Computed values

HSE run on substitutional nitrogen (N_O) with additional hydrogen near the a-SiO₂/a-InGaZnO₄ heterointerface, a-InGaZnO₄ side of interface 1, d = 3.0 Å (remark: one site in one model; a metastable level; the passivant doesn't stay bonded at the defect; includes a wider rearrangement of the stack; an unsure charge correction; its depth differs with its charge; this method missed its lab check) finished: (+3/+2) charge transition level above the VBM of amorphous InGaZnO₄ = 1.25 eV